DFT results

Calculations on the reaction MoCp(CO)2(NO)(g) + 14/5 CH3OH(g) → Mo(s) + 3/5 CpH(g) + 29/5 HCHO(g) + HCN(g) with optB88-vdW//rev-vdW-DF2 (remark: this method missed its lab check, putting depositions too far uphill) yield an electronic reaction energy of 5.17 eV, a reaction free energy with each gas at 1 bar (200 °C) of 2.02 eV, a reaction free energy with each gas at 1 bar (300 °C) of 1.48 eV and a reaction free energy with each gas at 1 bar (400 °C) of 0.95 eV.

With optB88-vdW//rev-vdW-DF2, we obtain for the reaction RuCp2(g) + 15 H2(g) → Ru(s) + 10 CH4(g) (remark: this method missed its lab check, putting depositions too far uphill) an electronic reaction energy of -11.98 eV, a reaction free energy with each gas at 1 bar (200 °C) of -6.86 eV, a reaction free energy with each gas at 1 bar (300 °C) of -6.27 eV and a reaction free energy with each gas at 1 bar (400 °C) of -5.63 eV.

Calculations on the reaction Rh(C2H4)2(acac)(g) + 19/4 O2(g) → Rh(s) + 2 C2H4(g) + 3 CO2(g) + 2 CO(g) + 7/2 H2O(g) (acac: acetylacetonate) with r2SCAN+rVV10//rev-vdW-DF2 (remark: this method missed its lab check, putting depositions too far uphill) yield an electronic reaction energy of -16.39 eV, a reaction free energy with each gas at 1 bar (200 °C) of -19.94 eV, a reaction free energy with each gas at 1 bar (300 °C) of -20.64 eV and a reaction free energy with each gas at 1 bar (400 °C) of -21.33 eV.